DFT results

Crystal	System	Method	Remark	Result
bare tetragonal SrTiO3(001), SrO-ended	ordered monolayer of the amine C6H7N (R-NH2 → RNH2*, R = phenyl), 1-molecule cell, 3.3 molecules/nm²	BEEF-vdW on rev-vdW-DF2 geometries	not checked against measurements	average reaction energy per adsorbate (uncoated surface and gas as reference, negative = favourable) -0.85 eV
an extra Ru atom in amorphous TiSi2O6	charge +1, Fermi level at mid-gap, mean over cells' lowest sites	PBEsol on r2SCAN geometries	not checked against measurements; a learned potential made the glass; charge or spin leaves the guest in some cells; this method may prefer other sites	solution energy relative to bulk Ru 3.34 eV; insertion energy relative to an isolated Ru atom -4.43 eV